Calculated properties

## homogeneous gas reaction in which HfHI3 and SiH4 swap ligands to yield HfH2I2 and SiH3I
CCSD(T)//ωB97X-D3(BJ) results
remark: not checked against measurements; the saddle lies below the separated products; its basis overbinds saddles with such heavy atoms, so the barrier is probably too low
enthalpy of activation at 298 K (singlet pathway, from separated reactants): 86.2 kJ mol⁻¹

## the gas-phase ligand exchange SiHCl3 + GeH4 → SiH2Cl2 + GeH3Cl
PBE0-D3(BJ)//ωB97X-D3(BJ) results
remark: not checked against measurements
enthalpy of activation at 298 K (singlet pathway, from separated reactants): 183.5 kJ mol⁻¹

## the gas-phase abstraction Cu(P(CH3)3)Cp + NH2 → Cu(P(CH2)(CH3)2)Cp + NH3
PBE0-D3(BJ)//ωB97X-D3(BJ) results
remark: the same calculation in ωB97M-V missed its lab check on activation energies
enthalpy of activation at 298 K (doublet pathway, from separated reactants): -29.2 kJ mol⁻¹

## gas-phase reaction SiHBr3 + H2 → SiH2Br2 + HBr
PBE0-D3(BJ)//ωB97X-D3(BJ) results
remark: the same calculation in ωB97M-V missed its lab check on activation energies
enthalpy of activation at 298 K (singlet pathway, from separated reactants): 205.4 kJ mol⁻¹

## ligand exchange Sn(N(CH3)2)4 + Si2H6 → SnH(N(CH3)2)3 + CH3N(CH3)SiH2SiH3 in the gas phase
r2SCAN-D4//ωB97X-D3(BJ) results
remark: not checked against measurements
enthalpy of activation at 298 K (singlet pathway, from separated reactants): 21.0 kJ mol⁻¹

## the gas-phase protolysis TiBr3Cl + HCl → TiBr2Cl2 + HBr
CCSD(T)//ωB97X-D3(BJ) results
remark: the same calculation in ωB97M-V missed its lab check on activation energies; its basis overbinds saddles with such heavy atoms, so the barrier is probably too low
enthalpy of activation at 298 K (singlet pathway, from separated reactants): 60.6 kJ mol⁻¹

## gas-phase protolysis SiH(N(CH3)2)3 + HBr → SiBr(N(CH3)2)3 + H2
r2SCAN-D4//ωB97X-D3(BJ) results
remark: the same calculation in ωB97M-V missed its lab check on activation energies
enthalpy of activation at 298 K (singlet pathway, from separated reactants): 80.5 kJ mol⁻¹

## gas-phase reaction Ti(CH3O)2Cl2 + CH3OH → Ti(CH3O)3Cl + HCl
CCSD(T)//ωB97X-D3(BJ) results
remark: the same calculation in ωB97M-V missed its lab check on activation energies; the saddle lies below the separated products; its basis overbinds saddles with such heavy atoms, so the barrier is probably too low
enthalpy of activation at 298 K (singlet pathway, from separated reactants): 7.1 kJ mol⁻¹

## gas-phase reaction GeCl4 + CH3CH(CH3)OH → GeCl3OCH(CH3)2 + HCl
ωB97M-V//ωB97X-D3(BJ) results
remark: this method missed its lab check on activation energies
enthalpy of activation at 298 K (singlet pathway, from separated reactants): 56.6 kJ mol⁻¹

## homogeneous gas reaction in which NbBr5 and SiCl4 swap ligands to yield NbBr4Cl and SiBrCl3
PBE0-D3(BJ)//ωB97X-D3(BJ) results
remark: not checked against measurements
enthalpy of activation at 298 K (singlet pathway, from separated reactants): 86.7 kJ mol⁻¹

## homogeneous gas reaction in which AlH(CH3)2 and GeH4 swap ligands to yield AlH2(CH3) and GeH3CH3
ωB97M-V//ωB97X-D3(BJ) results
remark: not checked against measurements
enthalpy of activation at 298 K (singlet pathway, from separated reactants): 113.4 kJ mol⁻¹

## gas-phase reaction PtF6 + H2O2 → Pt(OOH)F5 + HF
r2SCAN-D4//ωB97X-D3(BJ) results
remark: the same calculation in ωB97M-V missed its lab check on activation energies; strong spin-orbit coupling is left out
transition-state enthalpy relative to the separated reactants at 298 K for the triplet pathway: -54.9 kJ mol⁻¹

## gas-phase silylation reaction NiCl2 + SiH2Cl2 → Ni(SiHCl2)Cl + HCl
PW6B95-D3(BJ)//ωB97X-D3(BJ) (ωB97X-V for some structures) results
remark: not checked against measurements; the saddle lies below the separated products
enthalpy of activation at 298 K (singlet pathway, from separated reactants): 69.6 kJ mol⁻¹

## vapor-phase conversion of SiH2I2 and GeH3 into SiH2I and GeH3I by an abstraction mechanism
CCSD(T)//ωB97X-D3(BJ) results
remark: the same calculation in ωB97M-V missed its lab check on activation energies; its basis overbinds saddles with such heavy atoms, so the barrier is probably too low
enthalpy of activation at 298 K (doublet pathway, from separated reactants): 23.5 kJ mol⁻¹

## vapor-phase conversion of RhCl3 into RhH(SH)Cl3 via H2S oxidative addition
PBE0-D3(BJ)//ωB97X-D3(BJ) results
remark: the same calculation in ωB97M-V missed its lab check on activation energies; a ground state's spin is unsure
enthalpy of activation at 298 K (singlet pathway, from separated reactants): 23.6 kJ mol⁻¹

## Rh(CO)4 + HBr abstraction channel of the gas-phase Br + RhH(CO)4 reaction
ωB97M-V//ωB97X-D3(BJ) results
remark: this method missed its lab check on activation energies
enthalpy of activation at 298 K (doublet pathway, from separated reactants): -28.2 kJ mol⁻¹

## protonolysis reaction ReF6 + CH3CH(CH3)OH → Re(CH3CH(CH3)O)F5 + HF in the gas phase
PW6B95-D3(BJ)//ωB97X-D3(BJ) results
remark: the same calculation in ωB97M-V missed its lab check on activation energies; strong spin-orbit coupling is left out
enthalpy of activation at 298 K (doublet pathway, from separated reactants): 27.4 kJ mol⁻¹

## gas-phase oxidative addition Ir(EtCp)(CO) + H2O → IrH(EtCp)(OH)(CO)
ωB97M-V//ωB97X-D3(BJ) results
remark: this method missed its lab check on activation energies; strong spin-orbit coupling is left out
enthalpy of activation at 298 K (singlet pathway, from separated reactants): -29.3 kJ mol⁻¹

## gas-phase protolysis MoH(CH3O)Cp2 + CH3OH → Mo(CH3O)2Cp2 + H2
PW6B95-D3(BJ)//ωB97X-D3(BJ) results
remark: the same calculation in ωB97M-V missed its lab check on activation energies
enthalpy of activation at 298 K (singlet pathway, from separated reactants): 202.6 kJ mol⁻¹

## gas-phase reaction Hf(CH3O)3(OH) + H2O → Hf(CH3O)2(OH)2 + CH3OH
ωB97M-V//ωB97X-D3(BJ) results
remark: this method missed its lab check on activation energies; the saddle lies below the separated products
enthalpy of activation at 298 K (singlet pathway, from separated reactants): -14.9 kJ mol⁻¹

## gas-phase protolysis Nb((CH3)3CN)(N(CH3)2)3 + CH3CH(CH3)OH → Nb(CH3CH(CH3)O)((CH3)3CN)(N(CH3)2)2 + HN(CH3)2
PW6B95-D3(BJ)//ωB97X-D3(BJ) results
remark: the same calculation in ωB97M-V missed its lab check on activation energies
enthalpy of activation at 298 K (singlet pathway, from separated reactants): -20.6 kJ mol⁻¹

## vapor-phase conversion of Sn(CH3)4 and NH2 into Sn(CH2)(CH3)3 and NH3 by an abstraction mechanism
r2SCAN-D4//ωB97X-D3(BJ) results
remark: the same calculation in ωB97M-V missed its lab check on activation energies
enthalpy of activation at 298 K (doublet pathway, from separated reactants): 12.5 kJ mol⁻¹

## homogeneous gas reaction in which VOCl3 and SiH2Cl2 swap ligands to yield VH(O)Cl2 and SiHCl3
PBE0-D3(BJ)//ωB97X-D3(BJ) results
remark: not checked against measurements
enthalpy of activation at 298 K (singlet pathway, from separated reactants): 85.5 kJ mol⁻¹

## gas-phase protolysis MoH2(EtCp)2 + CH3OH → MoH2(CH3O)(EtCp) + EtCpH, EtCpH: 1-ethylcyclopentadiene
PW6B95-D3(BJ)//ωB97X-D3(BJ) results
remark: the same calculation in ωB97M-V missed its lab check on activation energies; part of the path wasn't followed, so the barrier may be higher
enthalpy of activation at 298 K (singlet pathway, from separated reactants): 162.7 kJ mol⁻¹